Simulation summary

Formula & System & Method & Remark & Result \\
\hline
H-terminated Si(001)-(2×1) & band of the rock of SiH2 bonded to two Si (the higher in wavenumber of 2 such; one mode per cell) at the reacting site before the step H* + H* → H2(g) (with both atoms from the first of two neighbouring top atoms that aren't dimerised (SiH-H and SiH-H); each site atom also has an outer H), A$_{cell}$ = 2.4 nm² & r2SCAN+rVV10 & less sure, as it couples to atoms that were held & harmonic wavenumber 428 cm⁻¹; harmonic frequency of the deuterated isotopologue (D replacing H) 321 cm⁻¹ \\
amorphous SiO$_2$ surface model (OH coverage = 4.1 nm⁻²) & band of the antisymmetric C-H stretch of CH2 bonded to C and N (2 modes per cell) at the reacting site after the step O-H* + Hf(NEtMe)4 → O-Hf(NEtMe)3* + HNEtMe, A$_{cell}$ = 1.5 nm² & r2SCAN+rVV10 & such values missed their lab check in r2SCAN+rVV10; one small patch, and a learned potential made the glass; the product may have lower forms & intensity-weighted average harmonic wavenumber 2963 cm⁻¹; Morse-estimated fundamental ν$_{01}$ 2826 cm⁻¹; harmonic frequency of the deuterated isotopologue (D replacing H) 2196 cm⁻¹ \\
hydroxylated monoclinic HfO2(-111), with 2.3 terminal OH and 2.3 bridging OH per nm² & band of the antisymmetric Hf-O stretch of OH bonded to two Hf (mixed with the skeletal bend at Hf bonded to seven O; one mode per cell) at the reacting site after the step O-H* + HfI4 → O-HfI3* + HI, 1.3 nm² cell & rev-vdW-DF2 & such values missed their lab check in r2SCAN+rVV10; the product may have lower forms; less sure, as it couples to atoms that were held & harmonic wavenumber 447 cm⁻¹ \\
(0001) face of beta-Si$_3$N$_4$ carrying 6.0 NH$_2$ sites and 6.0 NH sites per nm² & band of the rock of NH2 bonded to Si (4 modes per cell) at the reacting site before the step N-H* + SiMe3(NMe2) → N-SiMe2(NMe2)* + CH4, A$_{cell}$ = 1.5 nm² & DFT-PBEsol & such values missed their lab check in r2SCAN+rVV10 & intensity-weighted average harmonic wavenumber 866 cm⁻¹ \\